DFT results

Task: estimate the PBEsol result for the (100) surface of LaCoPO in P4/nmm (3.9 Å film) (remark: doubtful).
Answer: density of states within about 0.2 eV of the Fermi level 0.511 states/eV per atom

Q: What does r2SCAN give for a neutral C interstitial in Ca2Rh3Ni in R-3m (24-atom cell)?
A: The density of states within about 0.4 eV of the Fermi level is 0.632 states/eV per atom.

Q: What does HLE16 give for a sheet of PdGeS3 in Cmc21 (2 layers)?
A: The electron affinity is 6.40 eV.

Task: estimate the MS-PBEl result for the Zr_Hf defect (site 2 of 3) in trigonal Hf3TaAl2C2 in P3m1 (1 in 12) (remark: doubtful: it includes the strain energy of another functional's geometry).
Answer: substitution energy 0.06 eV

Task: estimate the PET-MAD-S 1.6 (machine-learned potential) result for the Ge_Si defect in trigonal La3FeAl3Si2 in P31m (1 in 6).
Answer: substitution energy -0.38 eV

Q: What does r2SCAN give for the v_Rh (q = 0) defect (site 2 of 2) in trigonal Ba2Rh in P-3m1 (36-atom cell)?
A: The mean outward shift of the defect site's first shell of neighbours is 0.135 Å and the largest shift of a host atom is 0.159 Å.

Q: What does r²SCAN-L give for TiIn3 in I4/mmm (remark: doubtful: it includes the strain energy of another functional's geometry)?
A: The formation energy is -0.06 eV/atom.

Q: What does HSE12s give for a sheet of Ca2MnBr6 in C2/m (2 layers)?
A: The electron effective mass is 0.74 m_e.

Task: estimate the PET-MAD-S 1.6 (machine-learned potential) result for the (100) surface of ZrPd5Ag2 in I4/mmm (8.1 Å film).
Answer: surface energy 1.66 J/m2

Task: estimate the HSE06 result for the Ir_Mn defect in tau-manganese aluminum (1 in 16) (remark: doubtful).
Answer: substitution energy -1.76 eV

Q: What does MACE-MPA-0 (machine-learned potential) give for the Va_V (q = 0) defect in rhombohedral V2CS in R-3m (28-atom cell, from the pure elements)?
A: The formation energy is 2.47 eV.

Q: What does BEEF-vdW give for a film, in (110) orientation, of Pt3Ag7 (about 9 Å thick ({111} on the underlying cubic axes), with Cu for the outermost Ag)?
A: The work function is 5.11 eV.

Q: What does r2SCAN give for Cs2KRbCa4Bi4 in I4mm?
A: The hole mass (harmonic mean over directions) is 3.293 m_e, the shear modulus (Hill average) is 8.32 GPa, the Young's modulus (Hill average) is 21.50 GPa, the energy of mixing from CsRbCa2Bi2 and CsKCa2Bi2 in the P4mm structure is 0.099 meV/atom, the Poisson's ratio (Hill average) is 0.291 and the longitudinal speed of sound in a polycrystal is 2.546 km/s.

Task: estimate the r2SCAN result for hexagonal HfZrSn in P-62m.
Answer: lattice constant a 7.737 Å, lattice constant c 3.919 Å, density 9.525 g/cm³, mean distance to the nearest neighbour 2.916 Å and shortest distance between two atoms 2.808 Å

Task: estimate the r2SCAN result for the v_Ge (q = 0) defect (site 3 of 10) in trigonal Ge10Si3C3 in P3m1 (48-atom cell).
Answer: largest shift of a host atom 1.829 Å

Q: What does r2SCAN give for rhombohedral Y8P3Se4S in R-3m?
A: The density of states within about 0.4 eV of the Fermi level is 0.335 states/eV per atom.